Simulation summary

Compound; Symmetry; System; Theory; κ_L along c at room temperature (HSE06, phonon BTE) [W m-1 K-1]; κ_L/κ_L,bulk for a grain size of 50 nm (HSE06, 300 K) [%]
HgAl2SiAs4; Pmn21; temperature: 300, grain: 50; DFT-HSE06; 6.86; 37